1. Sc₅Ag₄Al in P4/mmm, tetragonal, +1.5% biaxial strain in the (100) plane, other dimensions held: HSE theoretical band gap 0.0 eV
2. Ga₂CS in I4̄2d, tetragonal: GGA-PBEsol theoretical band gap 1.6 eV
3. MnPb₃O₈ in R3̄m, rhombohedral: HSE theoretical band gap 1.1 eV
4. potassium oxide in Pnma, orthorhombic: HSE theoretical band gap 3.7 eV
5. TiTa₂NiSi₄ in Pmm2, orthorhombic: GGA-PBEsol theoretical band gap 0.0 eV
6. V₂Bi₅O₁₂ in C2/m, monoclinic, spins ferromagnetic: HSE theoretical band gap 1.2 eV
7. V4Nb5 in I4/mmm: r²SCAN theoretical band gap 0.0 eV
8. InSnGaF6 in P3: rev-vdW-DF2 theoretical band gap 3.1 eV
9. NaLiZrF₆ in P312, trigonal: r²SCAN theoretical band gap 7.6 eV
10. LiBGeO₄ in I4̄, tetragonal, +0.5% biaxial strain in the (110) plane: HSE06@PBE theoretical band gap 6.6 eV
11. Y₃Cu₄Ge₄ in Immm, orthorhombic, -1.5% uniaxial strain along [001]: HSE theoretical band gap 0.0 eV
12. Ag₂HgSiSeTe₃ in Cm, monoclinic: B3PW91 theoretical band gap 1.2 eV
13. carbon dioxide in R3̄m, rhombohedral, at 1 GPa: HSE06+D3 theoretical band gap 8.5 eV
14. ordered Sn₀.₅Ge₀.₅Si₂N₄ in Pm, monoclinic, -1% uniaxial strain along [100]: HSE06@PBE theoretical band gap 4.3 eV
15. Zr4N3 in Cmmm: HSE theoretical band gap 0.0 eV
16. PdAuCu₃ in C2/c, monoclinic, +4.5% shear strain between [010] and [100]: HSE theoretical band gap 0.0 eV
17. Hf3CoNi2Si3 in P3m1, +4.5% uniaxial strain along [0001]: HSE theoretical band gap 0.0 eV
18. ordered ZnSi₀.₂₅Ge₀.₇₅O₃ in Cm, monoclinic, +1% biaxial strain in the (010) plane: HSE theoretical band gap 4.7 eV
19. ordered SrPb₂O₂Br₀.₅Cl₁.₅ in P1, triclinic, -3% biaxial strain in the (001) plane: r2SCANh theoretical band gap 3.1 eV
20. Hf5Co4Ge in P4/mmm: HSE theoretical band gap 0.0 eV
21. ordered In₀.₅Ga₀.₅P₀.₅As₀.₅ in Pmm2, orthorhombic: MS-PBEl theoretical band gap 0.6 eV
22. Na₂MnSnSe₄ in I4̄, tetragonal: HSE theoretical band gap 2.2 eV
23. Ba₂TiGeO₆ in P4/mmm, tetragonal: HSE theoretical band gap 3.6 eV
24. Ba₃GeTe₄ in P4/mmm, tetragonal: B3LYP theoretical band gap 1.8 eV
25. TaSi₅C₆ in P4̄m2, tetragonal: GGA-PBEsol theoretical band gap 0.0 eV
26. cubic copper(II) hexafluorozirconate: HSE06+D3(BJ) (remark: doubtful: the run may have ended in a false, metastable or unconverged electronic or spin state) theoretical band gap 0.0 eV
27. Al₃Te₂Se₂ in C2/m, monoclinic, +1.5% biaxial strain in the (100) plane, other dimensions held: r²SCAN theoretical band gap 0.0 eV
28. magnesium sesquicarbide in Pnnm, orthorhombic, at 3 GPa: HSE theoretical band gap 2.4 eV
29. Ni₄BSi in P4/mmm, tetragonal: LAK theoretical band gap 0.0 eV
30. Ti₂Rh in I4/mmm, tetragonal, +1.5% uniaxial strain along [001]: GGA-PBEsol theoretical band gap 0.0 eV; vs measured: unstrained Ti2Rh (phase not stated): band gap = 0 eV (a metal, no gap)
31. PtCo₂Pd in P3m1, trigonal, on the lattice of FeCo2Pd: r²SCAN theoretical band gap 0.0 eV
32. Ba₃Mg₄Zn₂Sb₆ in P31m, trigonal, -1.6% uniaxial strain along [11-20]: HSE theoretical band gap 1.0 eV